{"formula": "Cs4AmO5", "sg": "I4", "xc": "DFT (r2SCAN)", "largest spin moment within a sphere [μB]": 3.09}
{"formula": "LaHg2", "sg": "P6/mmm", "xc": "DFT (r2SCAN)", "log moment slope with log volume": -2.15, "hydrostatic bulk modulus [GPa]": 52.7}
{"formula": "SrGaGe", "sg": "P3m1", "xc": "DFT (r2SCAN)", "mean Bader charge (Sr) [e]": 1.35, "mean Bader charge (Ga) [e]": -0.36, "mean Bader charge (Ge) [e]": -0.99}
{"formula": "MnInWO6", "sg": "P42nm", "xc": "r2SCAN+U", "hole mass (in the ab plane) [m_e]": 1.6, "hole mass (along c) [m_e]": 1.8}
{"formula": "RbTlSnCl4", "sg": "I4mm", "xc": "r2SCAN+rVV10", "nearest neighbours (Sn–Cl) [Å]": 2.66, "nearest neighbours (Tl–Cl) [Å]": 2.87, "nearest neighbours (Rb–Cl) [Å]": 3.17}
{"formula": "MnRhBi3", "sg": "Cmmm", "xc": "r2SCAN+rVV10", "log moment slope with log volume": 0.20, "hydrostatic bulk modulus [GPa]": 39.8}
{"formula": "PaPuO4", "sg": "I41/amd", "xc": "DFT (r2SCAN)", "effective density of valence states at 300 K [per cm³]": 1e+21, "distance to the next valence band of its spin [eV]": 0.00}
{"formula": "Ti4Ru5Ge", "sg": "P4/mmm", "xc": "DFT (r2SCAN)", "electrons per atom (filled shells, Ge 4p)": 2.7, "band centre from the Fermi level (filled shells, Ge 4p) [eV]": -4.93}
{"formula": "BaLa2TiO5", "sg": "Immm", "xc": "r2SCAN+U", "quadrupole coupling size (La) [MHz]": 76.5, "highest NQR line (La) [MHz]": 16.3, "field gradient Vzz (Ti) [×10²¹ V/m²]": 9.57, "field gradient's asymmetry (Ti)": 0.14, "quadrupole coupling size (Ti) [MHz]": 57.2, "highest NQR line (Ti) [MHz]": 12.2}
{"formula": "SrBiF5", "sg": "C2/c", "xc": "DFT (r2SCAN)", "field gradient Vzz (Sr) [×10²¹ V/m²]": 3.74, "field gradient's asymmetry (Sr)": 0.33, "quadrupole coupling size (Sr) [MHz]": 27.6, "highest NQR line (Sr) [MHz]": 4.56, "field gradient Vzz (Bi) [×10²¹ V/m²]": 8.55, "field gradient's asymmetry (Bi)": 0.10}
{"formula": "Sc2AgSi3", "sg": "Fmmm", "xc": "DFT (r2SCAN)", "plasma frequency [eV]": 2.78, "rms Fermi velocity [×10⁵ m/s]": 4.18, "resistivity times mean free path [×10⁻¹⁶ Ω m²]": 28.4, "lowest plasma frequency [eV]": 2.60, "highest plasma frequency [eV]": 2.95, "resistivity times mean free path along best axis [×10⁻¹⁶ Ω m²]": 25.4}
{"formula": "Ca3FeScSi3O12", "sg": "Ia-3", "xc": "r2SCAN+U", "gap slope with pressure [meV/GPa]": 14.7, "calculated gap slope with log volume [eV]": -2.20, "calculated least direct gap slope with log volume [eV]": -2.21, "log moment slope with log volume": 0.00, "hydrostatic bulk modulus [GPa]": 149}
{"formula": "V7W2Mo2", "sg": "C2/m", "xc": "DFT (r2SCAN)", "states at the Fermi level per eV per atom of its element (V 3d)": 1.07, "states at the Fermi level per eV per atom of its element (W 5d)": 0.42, "states at the Fermi level per eV per atom of its element (Mo 4d)": 0.42}
{"formula": "Y2GaGe", "sg": "Amm2", "xc": "DFT (r2SCAN)", "mean Bader basin volume (Y) [Å³]": 17.6, "mean Bader basin volume (Ga) [Å³]": 27.6, "mean Bader basin volume (Ge) [Å³]": 30.0}
{"formula": "Sr3Si4", "sg": "P4_2/mnm", "xc": "DFT (r2SCAN)", "shear modulus [GPa]": 26.2, "Young's modulus [GPa]": 64.9, "Poisson ratio": 0.24, "density [g/cm³]": 3.28, "hydrostatic bulk modulus [GPa]": 41.1, "universal anisotropy index": 0.33}
{"formula": "Sc3Rh2Au", "sg": "P4/mmm", "xc": "DFT (r2SCAN)", "colour CIELAB (L*)": 71, "colour CIELAB (a*)": 8, "colour CIELAB (b*)": 18, "colour CIELAB (C*)": 20}